First-principles data

hafnium platinum germanide (HfPtGe) in No. 189, (10-10) facet, 11.6-Å-thick slab / DFT-PBEsol / work function Φ 3.82 eV
Sr2Zn4AlSn3 intermetallic in No. 115 / SG4 / mean density of states in a window of roughly ±0.4 eV centred on EF 0.249 states/eV per atom
Hf5Ru4Co intermetallic in No. 123, (110) facet, 4.5-Å-thick slab / DFT-HSE06 / work function Φ 4.11 eV
Au2Ag7Ga2 intermetallic in No. 12, (110) facet, 9.3-Å-thick slab / OFR2 / theoretical VBM–CBM gap 0.00 eV
TaPt2 intermetallic in No. 139, (001) facet, 4.2-Å-thick slab / DFT-r2SCAN / theoretical VBM–CBM gap 0.00 eV
tin cobalt germanide (SnCoGe) in No. 216 / DFT-PBEsol / theoretical VBM–CBM gap 0.00 eV
MgYAl4 intermetallic, (100)-oriented film, t_film ≈ 9 Å, surface ∥ parent {11-20}_hex, Cd replacing the outermost Mg / DFT-HSE06 / work function Φ 4.09 eV
ZrW2MoN2 in P4mm, (110) surface, 4.3 Å film / DFT-PBEsol (remark: doubtful) / mean density of states in a window of roughly ±0.2 eV centred on EF 0.889 states/eV per atom
titanite-type CaGe2O5 in No. 15, Mg replacing Ge (Mg_Ge) (4-fold site), Mg doping level: 12.5% / HSEsol (remark: doubtful) / theoretical largest Eg near the Fermi energy 2.267 eV
iridium boride (IrB) in No. 62, (010) facet, 3.8-Å-thick slab / DFT-r2SCAN / work function Φ 5.13 eV
SnPt2S2Se4 in No. 12 / HSE06+D3 / mean interlayer d-spacing 5.691 Å
TaOCl2Br in C2/m, neutral Br vacancy, 30-atom cell / r²SCAN+rVV10 / M_tot per cell 1 Bohr magnetons / highest spin moment of any atom 0.197 Bohr magnetons